DFT results

When a (110)-oriented surface of Mg$_{3}$Pd$_{4}$Sb (#229) (sites: 2) is calculated with RPA, on RPBE's structures, the adsorption energy of H in the RPA is -0.26 eV, the adsorption energy of CO in the RPA is -0.74 eV and the adsorption energy of H less that of CO in the RPA is 0.47 eV.
We ran r2SCAN meta-GGA on a (010)-oriented surface of LaTh$_{2}$Ni (#62) (remark: on (010), C next to Th, H to La and Th) and found that its energy of CH4's fragments side by side in r2SCAN is -0.75 eV.
We ran HSE06 hybrid DFT on TiVO$_{4}$ (#20) and found that its largest atomic moment is 0.76 μB, its magnetisation is 0.17 T and its lead of parallel spins over the best other order is 7 meV per magnetic atom.
We ran r2SCAN meta-GGA on half-Heusler SmPtSb and found that its volume is 25 Å³/atom.
When KNaInAlF$_{6}$ (#216) is calculated with r2SCAN+rVV10, the formation energy is -3.2 eV/atom.
We ran r2SCAN meta-GGA on Mn3Co2Te (Cmcm) and found that its bulk modulus is 99 GPa.
We ran G₀W₀@r2SCAN on Ti$_{2}$Sn$_{2}$WMoO$_{14}$ (#2) and found that its calculated band gap by G0W0 is 3.30 eV.
We ran r2SCAN meta-GGA on Ni$_{5}$B$_{2}$ (#15) and found that its bulk modulus is 249 GPa.